1. BaCaSnSb2 in C2: DFT-LDA (remark: doubtful: it includes the strain energy of another functional's geometry) mixing enthalpy with respect to Immm Ba$_2$SnSb$_2$ and Immm Ca$_2$SnSb$_2$ 37.74 meV/atom
2. ordered Zr$_{0.5}$Ti$_{0.5}$SSe in C2/m, No. 12: r2SCAN+D3(BJ) DOS near E$_F$ (about ±0.4 eV) 0.311 states/eV per atom
3. AlZr$_5$HfSb$_2$ in Amm2, No. 38: HSE computed band gap 0.00 eV
4. Al$_3$NiCo$_4$ in R3m, No. 160: GGA-PBEsol lattice parameter along the a axis 2.612 Å, lattice constant c 47.84 Å, ρ 6.617 g/cm3, average nearest-neighbor distance 2.435 Å, shortest interatomic distance 2.410 Å